Formula & System & Theory & Remark & Ti 2p3/2 BE (vs. E$_F$, one-point calibration to experiment) [eV] \\
\hline
pristine TiN (100) facet & surface Ti atom (bonded to 5 N, and to N of the adsorbate; 0.2 Å above the adsorbate-free surface's top heavy atom) beside the adsorbed product of the step SiH3(NiPr2) → SiH3* + NiPr2*, at a coverage of 0.86/nm² & r²SCAN ΔSCF on r²SCAN+rVV10 geometries & its lab check passed, but had no case like this; its calibration, in a metal, may not carry over; the product may have lower forms & 455.33 \\